InGaZnO4 (amorphous, low density, 5.24 g/cm³), O atom (bonded to 1 In and 2 Ga at 1.83 to 2.28 Å), no defects, quench #7; r²SCAN (remark: such values missed their lab check; a learned potential made the glass); ¹⁷O quadrupolar coupling constant C_Q -4.44 MHz; η (EFG) 0.73